BEEF-vdW gives the (010) surface of Cu2I3 (Cc, No. 9) (12.3 Å film) a work function of 6.0 eV. r2SCAN meta-GGA gives a thin film exposing the (100) face of chromium diphosphide (CrP2) (about 7 Å thick) a work function of 4.7 eV. DFT (PBEsol) predicts that a thin film exposing the (110) face of indium monoantimonide (InSb) (about 8 Å thick) has a work function of 4.7 eV. HSE06 hybrid DFT gives the (010) surface of Hf2Au8Zn (Immm, No. 71) (9.8 Å film) a work function of 4.7 eV. HSE06 hybrid DFT predicts that the (110) surface of HfPd5In4 (P4/mmm) (7.0 Å film) has a work function of 4.4 eV. r2SCAN meta-GGA gives the (11-20) surface of Ti2CoAl (R3m) (4.3 Å film) (remark: doubtful) a work function of 3.6 eV. v2-sregTM predicts that the (11-20) surface of HfZrC (P3m1, No. 156) (6.5 Å film) has a work function of 3.3 eV. r2SCAN meta-GGA predicts that a 2D form of MgSc2Br6 (C2/m, No. 12) (2 layers) has a work function of 3.6 eV. BEEF-vdW predicts that the (110) surface of Pd5Zn4Al (P4/mmm, No. 123) (4.4 Å film) has a work function of 4.7 eV. BLYP predicts that the (001) surface of B20 nickel monosilicide (8.9 Å film) has a work function of 4.2 eV. As measured, NiSi (Pnma) has a work function of 4.82 eV. DFT (PBEsol) predicts that the (11-20) surface of Nb4GeC2Sb (P-6m2) (6.5 Å film) has a work function of 4.1 eV. r2SCAN meta-GGA gives the (001) surface of LaNiCu2 (P-1, No. 2) (12.0 Å film) a work function of 3.9 eV. HSE06 hybrid DFT predicts that the (10-10) surface of BaMgAu2Zn2 (P-3m1) (15.6 Å film) has a work function of 3.7 eV. r2SCAN meta-GGA gives the (110) surface of Ca4ZnAl (P4/mmm, No. 123) (13.0 Å film) a work function of 3.0 eV. MS-B86bl predicts that the (110) surface of VMo (P4/nmm) (10.8 Å film) has a work function of 4.5 eV. HSE06 hybrid DFT gives the (100) surface of LaPtAuAl2 (P4/nmm, No. 129) (8.7 Å film) a work function of 3.9 eV.